First-principles data

Q: What does binary-encounter-Bethe (BEB) theory on G0W0 levels//ωB97X-D3(BJ) give for gaseous nOctSH (name: 1-octanethiol) (remark: not checked against measurements)?
A: The σ_ion (total, electron impact, 70 eV) is 27.6 Å², the σ_ion (total, electron impact, 100 eV) is 26.5 Å², the σ_ion (total, electron impact, 200 eV) is 20.6 Å², the σ_ion (total, electron impact, 500 eV) is 11.9 Å² and the σ_ion (total, electron impact, 1000 eV) is 7.16 Å².